- monoclinic Y2MnPdO6 (space group P2_1/c): r2SCAN+U root mean square displacement (RMSD) of Pd along the crystallographic a axis at 298 K 0.063 Å, r.m.s. amplitude of vibration of palladium parallel to the b axis at 298 K 0.059 Å, u_rms,∥c(Pd, 298 K) 0.062 Å, root mean square displacement (RMSD) of O along the crystallographic a axis at 298 K 0.080 Å, r.m.s. amplitude of vibration of oxygen parallel to the b axis at 298 K 0.077 Å, u_rms,∥c(O, 298 K) 0.084 Å
- orthorhombic SrIrIn2 (space group Cmcm): r²SCAN root mean square displacement (RMSD) of Sr along the crystallographic a axis at 298 K 0.109 Å, r.m.s. amplitude of vibration of strontium parallel to the b axis at 298 K 0.094 Å, u_rms,∥c(Sr, 298 K) 0.111 Å, root mean square displacement (RMSD) of Ir along the crystallographic a axis at 298 K 0.090 Å, r.m.s. amplitude of vibration of iridium parallel to the b axis at 298 K 0.092 Å, u_rms,∥c(Ir, 298 K) 0.090 Å
- monoclinic SrCaGaGeN (space group P2_1/m): r²SCAN root mean square displacement (RMSD) of Sr along the crystallographic a axis at 298 K 0.100 Å, r.m.s. amplitude of vibration of strontium parallel to the b axis at 298 K 0.096 Å, u_rms,∥c(Sr, 298 K) 0.093 Å, root mean square displacement (RMSD) of Ca along the crystallographic a axis at 298 K 0.085 Å, r.m.s. amplitude of vibration of calcium parallel to the b axis at 298 K 0.099 Å, u_rms,∥c(Ca, 298 K) 0.094 Å
- olivine-type LiLuSiO4: r²SCAN root mean square displacement (RMSD) of Si along the crystallographic a axis at 298 K 0.066 Å, r.m.s. amplitude of vibration of silicon parallel to the b axis at 298 K 0.071 Å, u_rms,∥c(Si, 298 K) 0.066 Å, root mean square displacement (RMSD) of O along the crystallographic a axis at 298 K 0.085 Å, r.m.s. amplitude of vibration of oxygen parallel to the b axis at 298 K 0.091 Å, u_rms,∥c(O, 298 K) 0.083 Å
- LiInF4 (space group Pbcn): r²SCAN root mean square displacement (RMSD) of F along the crystallographic a axis at 298 K 0.112 Å, r.m.s. amplitude of vibration of fluorine parallel to the b axis at 298 K 0.106 Å, u_rms,∥c(F, 298 K) 0.105 Å
- monoclinic Sr2GeAsN (space group P2_1/m): r²SCAN root mean square displacement (RMSD) of Sr along the crystallographic a axis at 298 K 0.099 Å, r.m.s. amplitude of vibration of strontium parallel to the b axis at 298 K 0.109 Å, u_rms,∥c(Sr, 298 K) 0.110 Å, root mean square displacement (RMSD) of Ge along the crystallographic a axis at 298 K 0.094 Å, r.m.s. amplitude of vibration of germanium parallel to the b axis at 298 K 0.099 Å, u_rms,∥c(Ge, 298 K) 0.090 Å
- orthorhombic Gd2TiO5: r²SCAN root mean square displacement (RMSD) of Gd along the crystallographic a axis at 298 K 0.090 Å, r.m.s. amplitude of vibration of gadolinium parallel to the b axis at 298 K 0.065 Å, u_rms,∥c(Gd, 298 K) 0.082 Å, root mean square displacement (RMSD) of Ti along the crystallographic a axis at 298 K 0.079 Å, r.m.s. amplitude of vibration of titanium parallel to the b axis at 298 K 0.060 Å, u_rms,∥c(Ti, 298 K) 0.075 Å
- trigonal Sr2Zn2O2SeS (space group P3m1): r²SCAN u_rms,∥c(Sr, 298 K) 0.113 Å, u_rms,⊥c(Sr, 298 K) 0.087 Å, u_rms,∥c(Zn, 298 K) 0.093 Å, u_rms,⊥c(Zn, 298 K) 0.109 Å, u_rms,∥c(O, 298 K) 0.093 Å, u_rms,⊥c(O, 298 K) 0.099 Å